Simulation summary

With rVV10, we obtain for C26H26S2 (space group P-1) (pressure: 1 GPa) (remark: without LO-TO splitting) a highest-frequency Γ mode without LO–TO splitting of 3133 cm⁻¹.
Calculations on rubidium molybdenum sulfide (Rb4MoS4) (space group P-43m) (+3.6% [110]/[001] shear strain) with GGA-PBEsol (remark: doubtful: the gap is so narrow that the bands may be inverted) yield an average electron effective mass of 0.93 m₀.
Calculations on Cu3Fe2Co (space group Pm) with PET-OMat-S (machine-learned potential) yield a wavenumber of the lowest-lying optical phonon at the Brillouin zone centre (negative if imaginary) of 57.80 cm⁻¹.
With r²SCAN+rVV10, we obtain for CoC4N2H4Br2 (space group Cmmm) (on the lattice of CoC4N2H4Cl2) a theoretical electronic band gap of 0.3 eV.
With GGA-PBEsol, we obtain for CrBi4Te7 (space group C2/m) (-1.6% biaxial strain in the (010) plane) a magnetic moment per atom of 0.3 μB per atom.
Calculations on calcium zinc silicide (CaZnSi) (space group P-6m2) with DFT-LDA yield a heat of formation of -0.4 eV/atom.
Calculations on hexagonal Ni3N (biaxial ε∥ = +3%, (10-10) plane) with rev-vdW-DF2 yield a N(E) within ~0.2 eV of EF of 0.627 states/eV per atom.
With LDA (VWN), we obtain for Au2CdZn (space group P4/mmm) (started as Cmmm) (remark: doubtful: it includes the strain energy of another functional's geometry) an energy difference ΔE with respect to the P4/mmm phase of 53.72 meV atom⁻¹.
Calculations on Ge2TeS3 (space group C2) (+0.5% [010] uniaxial strain) with revTPSS yield an average electron effective mass of 0.46 m₀.
Calculations on In5Te6 (space group C2/m) with PET-OMAD-S (machine-learned potential) (remark: without LO-TO splitting) yield a highest-frequency Γ mode without LO–TO splitting of 142 cm⁻¹.
Calculations on MgNbNi2 intermetallic (space group Fm-3m) with r²SCAN yield a ⟨vF⟩ of 2.966 10⁵ m/s, a polycrystalline shear modulus in the Voigt-Reuss-Hill approximation of 58.46 GPa, a Young's modulus E in the Hill approximation of 156.2 GPa, an elastic stiffness constant C11 of 213.6 GPa, an elastic stiffness constant C12 of 131.2 GPa and a νH of 0.336.
With r²SCAN, we obtain for scandium bismuth selenide (Sc5BiSe4) (space group Immm) (biaxial ε∥ = +1%, (001) plane) a maximum first-shell Bi–neighbour separation r_max of 2.943 angstrom and a perpendicular strain ε⊥ along the (001) normal of -0.766 %.
Calculations on lead lanthanum bismuth oxide (Pb2LaBiO6) (space group C2/m) (in the unit cell of Ba2LaBiO6) with GW (G₀W₀@r²SCAN) yield a theoretical electronic band gap of 2.6 eV.
Calculations on Li2Nb2Se3S (space group P3m1) with optB88-vdW yield a hole effective mass (harmonic mean over directions) of 0.668 m₀.
Calculations on RbAlPH (space group P6_3mc) with GGA-PBEsol yield a polycrystalline shear modulus in the Voigt-Reuss-Hill approximation of 26.10 GPa, a Young's modulus E in the Hill approximation of 64.54 GPa, an elastic stiffness constant C11 of 88.19 GPa, an elastic stiffness constant C12 of 33.95 GPa and an elastic stiffness constant C13 of 19.86 GPa.
With PET-OMat-S (machine-learned potential), we obtain for HfTaF6 (space group Fm-3m) (remark: doubtful: the cell is unstable against strain in DFT) an elastic stiffness constant C11 of 211.6 GPa, an elastic stiffness constant C12 of 20.12 GPa and an elastic stiffness constant C44 of -10.19 GPa.